Computed values

| Crystal | Symmetry | System | Method | Remark | Surface energy [J/m2] |
|---|---|---|---|---|---|
| As4 Ga1 Li1 Si2 | I-42m, #121 | (102)-oriented surface | DFT (r2SCAN) | - | 0.7 |
| Ba1 Te3 Th1 | Pnma, #62 | (001)-oriented surface | DFT (r2SCAN) | - | 0.3 |
| monoclinic zinc diarsenide | - | (100)-oriented surface | DFT (r2SCAN) | - | 0.4 |
| Ga1 Ge1 N3 Zn1 | P2₁, #4 | (100)-oriented surface | DFT (r2SCAN) | - | 1.7 |
| Hg1 Te2 | Pa-3, #205 | (302)-oriented surface | r2SCAN+rVV10 | - | 0.2 |
| Sc2B2O | R-3m | (01-18) surface | DFT (r2SCAN) | - | 2.0 |
| Ge4 Pb3 Sn1 Te8 | Cm, #8 | (112)-oriented surface | r2SCAN+rVV10 | - | 0.4 |
| Al2 Ge3 Os3 | P-4n2, #118 | (113)-oriented surface | DFT (r2SCAN) | may be polar | 2.1 |
| Ba3 Na1 O2 | Pmmn, #59 | (011)-oriented surface | DFT (r2SCAN) | - | 0.2 |
| Mg1 Pt5 Si1 | P4/mmm, #123 | (001)-oriented surface | DFT (r2SCAN) | - | 1.8 |
| Ag2 O3 Pd1 | P6₃cm, #185 | (21-30)-oriented surface | DFT (r2SCAN) | perhaps lowered by a distortion | 0.7 |
| As1 O13 Pb4 Sn2 Ta1 | Pc, #7 | (010)-oriented surface | DFT (r2SCAN) | - | 0.9 |
| TiSi15C16 | P3m1 | (10-12) surface | DFT (r2SCAN) | may be polar | 3.2 |
| Li3BaYCd2Sb4 | P3m1 | (11-20) surface | DFT (r2SCAN) | - | 0.6 |
| Cu2 Mg1 Te2 | R-3m, #166 | (10-11)-oriented surface | r2SCAN+rVV10 | - | 0.5 |
| rutile CrO2 | P42/mnm | (201) surface | DFT (r2SCAN) | - | 1.2 |